Simulation summary

| compound | symmetry | case | theory | remark | result |
|---|---|---|---|---|---|
| amorphous InGaZnO$_{4}$ generated with a cooling rate of 270 K/ps | - | Zn atom (bonded to 5 O; 3.84 Å from the defect) at an O vacancy holding one H (charge -1; as H on metal; the missing O was bonded to 2 In and 2 Zn; nearest metals Zn at 1.7 Å, Zn at 1.9 Å, In at 2.7 Å, In at 2.7 Å and Ga at 3.2 Å) | r2SCAN | such values missed their lab check; a learned potential made the glass; metals trap two of the electrons, and in HSE06 such forms are almost never as stable as charge +1; includes a lasting rearrangement of the glass | ⁶⁷Zn NMR quadrupolar coupling parameter C_Q 18.8 MHz; electric field gradient asymmetry parameter 0.48 |
| Ir(111)-(2×2) with 0.25 ML of O in fcc sites | - | surface O atom (bonded to Ir, and to C of the adsorbate; 0.8 Å above the adsorbate-free surface's top heavy atom) beside reacted CF2 (split into CF (on Ir and O) and F (on Ir)), coverage 0.98 per nm² | r2SCAN ΔSCF on r2SCAN+rVV10 geometries | its lab check passed, but had no case like this; other products may be lower | O 1s binding energy (referenced to the Fermi level, calibrated to one measured line) 531.00 eV |
| amorphous SiO2 with 4.1 OH per nm² | - | Hf(NO3)4 adsorbed on a full inhibitor layer of (dimethylamino)trimethylsilane (bound by SiMe3(NMe2) + H* → SiC3H9* + C2H7N; 2.8 per nm²), less one molecule per cell,, 1.45 nm² cell | transition-state theory on HSE06-D3(BJ)//r2SCAN+rVV10 | not checked against measurements; one patch of a glass that a learned potential made; the slab has a lower form; with estimated vibrations | Arrhenius E$_{des}$ for intact molecular desorption at 250 °C 0.80 eV; log10[k$_{des}$,mol (s⁻¹)] at 150 °C 10.7; log10[k$_{des}$,mol (s⁻¹)] at 250 °C 12.5 |
| oxygen vacancy (V_O) close to the interface between amorphous Hf$_{0.5}$Zr$_{0.5}$O$_{2}$ and amorphous SiO$_{2}$ | - | 0.3 Å into the amorphous Hf0.5Zr0.5O2 from interface 1, at a site bonded to 1 Si + 1 Zr | HSE06 | one site in one model; a metastable level; this method missed its lab check | vertical trap level E$_{T}$ − E$_{V}$(a-Hf$_{0.5}$Zr$_{0.5}$O$_{2}$) for charge +1 → 0 4.17 eV; E$_{relax}$ after vertical transition (+1 → 0) 1.74 eV; vertical trap level E$_{T}$ − E$_{V}$(a-Hf$_{0.5}$Zr$_{0.5}$O$_{2}$) for charge 0 → +1 0.88 eV; E$_{relax}$ after vertical transition (0 → +1) 1.55 eV; 1D configuration coordinate offset ΔQ, charge states +1/0 4.2 amu^½ Å |
| the reaction Ti(CH3NCH2)(N(CH3)2)Cl2* → Ti(N(CH3)2)Cl2* + CH3NCH2* on Al-terminated γ-TiAl(110) | - | - | RPBE//rev-vdW-DF2 | - | activation energy from the adsorbed reactant 0.53 eV |
| gas-phase dissociative electron attachment e⁻ + CuMe → Cu + CH3⁻ | - | - | ωB97M-V//ωB97X-D3(BJ) | not checked against measurements | thermodynamic threshold energy at 0 K 2.39 eV |
| tricarbonyl(1,3-cyclohexadiene)ruthenium adsorbed on Si0.5Ge0.5(100)-(2×1), with one H on each dimer atom | - | coverage 0.82 per nm², intact | HSE06-D3//r2SCAN+rVV10 | not checked against measurements; one random arrangement of the alloy | adsorption energy (negative if bound) -0.62 eV |
| a free-standing (10-10) film of 6 cation layers cut from wurtzite (P63mc) AlN | - | in-plane lattice relaxed, with areas as cut, bare | r2SCAN+rVV10 | not checked against measurements | lower principal in-plane strain from the bulk's lattice (positive if tensile) 0.19 %; higher principal in-plane strain from the bulk's lattice (positive if tensile) 0.89 %; energy gained by relaxing the in-plane lattice 2.2 meV per cation |
| oxygen interstitial at the 40.5° asymmetric Σ23 grain boundary (5 -14 3)/(-5 -13 6) in body-centered cubic molybdenum | - | site ranked 1 of 86 from the most stable by a learned potential, 0.66 solute atoms per nm² | PBEsol + Landauer transport | the same calculation in r2SCAN missed its lab check on pure metals' clean boundaries | solute-induced increase in specific grain boundary resistance 0.018 fΩ m²; Sharvin-corrected specific resistance 0.909 fΩ m²; mean electron reflectance with the (5 -14 3) grain as the incident side 53.6 %; mean electron reflectance with the (-5 -13 6) grain as the incident side 53.0 %; areal Landauer conductance 0.5864 ×10¹⁵ S/m² |
| cyclo[CH2CHCHCH2CHCHCHCH] adsorbed on Cu(111) | - | - | rev-vdW-DF2 | this method missed its lab check on binding energies | harmonic-oscillator adsorption free energy at 10 Pa, 200 °C 0.51 eV; harmonic-oscillator adsorption free energy at 10 Pa, 300 °C 0.78 eV; harmonic-oscillator adsorption free energy at 10 Pa, 400 °C 1.05 eV |
| NbS | P-6m2 | r2SCAN structure | PBEsol | - | ballistic conductance per unit area across the (0001) plane 1.10 ×10¹⁵ S/m²; ballistic conductance per unit area across the (10-10) plane 0.830 ×10¹⁵ S/m²; ballistic conductance per unit area across the (11-20) plane 0.835 ×10¹⁵ S/m²; ballistic conductance per unit area across the (10-11) plane 0.959 ×10¹⁵ S/m² |
| monoclinic HfO$_{2}$ | - | $\mathrm{H_{O}}$, threefold O site, charge +1, no free-carrier scattering, 1e20 defects/cm³, averaged over directions | PBEsol (partly with r2SCAN force constants) + T-matrix and Boltzmann transport | the same calculation in r2SCAN missed its lab check on dopants that give free carriers; the host's anharmonic force constants fit less well than usual | lattice thermal conductivity at 300 K with defect scattering from the mass difference only 13.1 W m-1 K-1 |
| Ca/Si co-substituted wurtzite GaN with cation-site fractions of 8.33% Ca and 8.33% Si | - | stress-free, one quasi-random Ga40Ca4Si4N48 cell, lowest unconstrained path found for polarization reversal in 48 formula units | r2SCAN+rVV10 | - | saddle-point volume per cation site 23.59 Å^3; lattice parameter ratio c/a of the transition-state structure 1.640; theoretical electronic band gap (at the transition state) 2.01 eV |
| the reaction CH3CH(CH2)OH* → CH3CH(CH)OH* + H* on Co(0001) | - | - | RPBE//rev-vdW-DF2 | - | activation energy from the adsorbed reactant 0.60 eV |
| SiH$_{3}$N(C(CH$_{3}$)(NCH$_{3}$))(CH$_{3}$) on the CoSi(100) surface terminated by both Co and Si | - | - | detailed balance with unit sticking on RPBE//rev-vdW-DF2 | the same calculation in rev-vdW-DF2 missed its lab check on binding energies; some starts fell apart, so it may be short-lived | common logarithm of the desorption rate coefficient k$_{des}$ in s⁻¹ at 200 °C 10.1; common logarithm of the desorption rate coefficient k$_{des}$ in s⁻¹ at 300 °C 11.9; common logarithm of the desorption rate coefficient k$_{des}$ in s⁻¹ at 400 °C 13.1 |
| aqueous GeF$_{3}$-OGe(OH)$_{3}$ + HF$_{2}$⁻ reaction (Ge–O cleavage, GeO$_{2}$ cluster model) | - | 3 further explicit waters, etchant at 1 mol/L, associative path | PBE0-D3(BJ)/SMD//B3LYP-D4 | this method missed its lab check | free energy of the pre-reaction complex with respect to the isolated reactants at 25 °C 12.6 kJ mol⁻¹; ΔG of the first intermediate (adduct) vs. separated reactants at 25 °C -54.1 kJ mol⁻¹; ΔG‡(TS2) with respect to the separated reactants for Ge–O bond formation at 25 °C -44.1 kJ mol⁻¹; Gibbs free energy change from the separated reactants to the second intermediate, an adduct, at 25 °C -70.7 kJ mol⁻¹; ΔG‡(TS3) relative to separated reactants (Ge–O scission + 3 H transfers, 25 °C) -38.8 kJ mol⁻¹; G(product complex) − G(separated reactants) at 25 °C -88.2 kJ mol⁻¹ |